Calculated properties

According to optB86b-vdW, 1L-WS2/1L-MoS2/1L-WS2 (AbA BaB AbA) (stacking notation starts at the bottom, capitals mark anions, common in-plane lattice imposed on the layers) (remark: not checked against measurements) has an absolute VBM position (referenced to the vacuum above) of -5.496 eV and a CB edge position vs. top vacuum level of -4.348 eV.